Simulation summary

| Formula | Space group | System | Functional | Remark | Result |
|---|---|---|---|---|---|
| Mo2IrRh | Pmm2 | neutral missing molybdenum atom (site 2 of 2), 32 atoms per supercell | HSE06 hybrid DFT | - | density of states within about 0.4 eV of the Fermi level 0.650 states/eV per atom |
| Ta3Ir2PdGaAl2 | Amm2 | - | DFT-LDA | - | density of states within about 0.4 eV of the Fermi level 0.510 states/eV per atom |
| Sr3AlO | Pm-3m | - | LDA (VWN) | - | density of states within about 0.4 eV of the Fermi level 0.687 states/eV per atom |
| VNi2Al | Fm-3m | - | DFT-LDA | - | density of states within about 0.4 eV of the Fermi level 1.083 states/eV per atom |
| Ta2NbW4 | Cm | vanadium dopant on a tantalum site (8-fold site), 1 in every 8 substituted | HSE06 hybrid DFT | - | density of states within about 0.4 eV of the Fermi level 0.564 states/eV per atom |
| Ta3Mo5 | R3m | neutral missing tantalum atom (next to 4 Mo and 4 Ta), 32 atoms per supercell | GGA-PBEsol | - | density of states within about 0.4 eV of the Fermi level 0.663 states/eV per atom |
| rutile vanadium dioxide | - | ruthenium dopant on a vanadium site, with 25% ruthenium | MS-B86bl | doubtful | density of states within about 0.4 eV of the Fermi level 0.452 states/eV per atom; spin polarisation near the Fermi level 79.70 %; net spin moment of the cell 1.008 μB; largest spin moment on one atom 1.008 μB |
| RuPtNi2Al2 | P4mm | neutral aluminum antisite on the nickel site (13-fold site), 24 atoms per supercell | r²SCAN+rVV10 | - | density of states within about 0.4 eV of the Fermi level 0.731 states/eV per atom |
| Ti4FeRh | P4/mmm | - | WC | - | density of states within about 0.4 eV of the Fermi level 1.001 states/eV per atom |
| Sc2V3O8 | C2/m | - | TM | - | density of states within about 0.4 eV of the Fermi level 0.295 states/eV per atom; spin polarisation near the Fermi level 89.43 %; largest spin moment on one atom 1.592 μB |
| Pt2Cu3 | Pm | neutral copper antisite on the platinum site (site 1 of 4), 30 atoms per supercell | GGA-PBEsol | - | density of states within about 0.4 eV of the Fermi level 0.531 states/eV per atom |
| Au5Cu2 | C2/c | - | r²SCAN+SOC | - | density of states within about 0.4 eV of the Fermi level 0.307 states/eV per atom |
| Sr8Sb5Te | I-4 | - | GGA-PBEsol | - | density of states within about 0.4 eV of the Fermi level 0.547 states/eV per atom |
| δ-Sb2Te | - | rhodium dopant on an antimony site (site 1 of 3), 1 in every 24 substituted | HSE06+D3(BJ) | - | density of states within about 0.4 eV of the Fermi level 0.248 states/eV per atom |
| IrCo6Ni | P-6m2 | - | GGA-PBEsol | - | density of states within about 0.4 eV of the Fermi level 1.090 states/eV per atom; spin polarisation near the Fermi level -23.37 %; largest spin moment on one atom 1.623 μB |
| Pt2Cu2Al | R-3m | iron dopant on a platinum site, 1 in every 14 substituted | GGA-PBEsol | - | density of states within about 0.4 eV of the Fermi level 0.578 states/eV per atom; spin polarisation near the Fermi level -8.28 %; net spin moment of the cell 3.924 μB; largest spin moment on one atom 3.132 μB |
| Mg3Si2 | P4/mbm | - | GGA-PBEsol | - | density of states within about 0.4 eV of the Fermi level 0.292 states/eV per atom |
| TiNbMo2N4 | P-6m2 | - | r2SCAN meta-GGA | - | density of states within about 0.4 eV of the Fermi level 0.376 states/eV per atom |
| YCr2O6 | P-31m | manganese dopant on a chromium site, 1 in every 6 substituted | GGA-PBEsol | - | density of states within about 0.4 eV of the Fermi level 0.433 states/eV per atom; spin polarisation near the Fermi level 99.48 %; net spin moment of the cell 10 μB; largest spin moment on one atom 2.399 μB |
| Ge3Si2C | I-4m2 | neutral missing germanium atom (next to 4 Si), 54 atoms per supercell | SCAN | - | density of states within about 0.4 eV of the Fermi level 0.102 states/eV per atom |
| MgYPd2 | P4/mmm | neutral Y vacancy, 32-atom cell | SCAN | - | density of states within about 0.4 eV of the Fermi level 0.409 states/eV per atom |
| MgLaAu4Zn2 | R-3m | manganese dopant on a magnesium site, 1 in every 4 substituted | GGA-PBEsol | - | density of states within about 0.4 eV of the Fermi level 0.442 states/eV per atom; spin polarisation near the Fermi level -5.38 %; net spin moment of the cell 3.876 μB; largest spin moment on one atom 3.865 μB |
| AuInSTe | Cm | - | PBEsol+D3(BJ) | - | density of states within about 0.4 eV of the Fermi level 0.348 states/eV per atom |
| MoSi2-type Au2Al | I4/mmm | gallium dopant on an aluminum site, 1 in every 16 substituted | HSE06 hybrid DFT | - | density of states within about 0.4 eV of the Fermi level 0.198 states/eV per atom |